Simulation summary

Within r²SCAN+rVV10, LiSnCl$_{3}$ in P6$_{3}$, #173 is found to have a density of 3.16 g/cc, an energy relative to competing phases of 38 meV per atom and a cohesive energy of 3.35 eV/atom.

NdPtSb in F$\bar{4}$3m, #216 was studied in PBE, where its density equals 9.89 g/cc and its energy relative to competing phases equals -104 meV per atom.

U$_{2}$B$_{2}$N in P$\bar{6}$m2, #187 was studied in r2SCAN, where its density equals 13.72 g/cc, its energy relative to competing phases equals 178 meV per atom, its cohesive energy equals 6.41 eV/atom and its D(E$_{F}$) equals 0.65 per eV per atom.

Within r²SCAN+U, Mg$_{4}$Ni$_{2}$TiO$_{8}$ in I4/mmm, #139 is found to have a density of 4.37 g/cc and an energy relative to competing phases of 42 meV per atom.

alpha-Na$_{2}$MgPb was studied in PBE, where its density equals 3.91 g/cc, its energy relative to competing phases equals -28 meV per atom, its cohesive energy equals 1.80 eV/atom and its D(E$_{F}$) equals 0.05 per eV per atom.

Ag$_{2}$BCl$_{5}$ in P$\bar{1}$, #2 was studied in r2SCAN, where its density equals 3.30 g/cc, its energy relative to competing phases equals 42 meV per atom and its cohesive energy equals 3.12 eV/atom.

Hg$_{2}$CdO$_{3}$ in Ama2, #40 was studied in r²SCAN+rVV10, where its density equals 10.12 g/cc and its cohesive energy equals 2.62 eV/atom.

NaLaS$_{2}$ in P6$_{3}$mc, #186 was studied in r²SCAN+rVV10, where its density equals 3.67 g/cc, its energy relative to competing phases equals 44 meV per atom and its cohesive energy equals 4.97 eV/atom.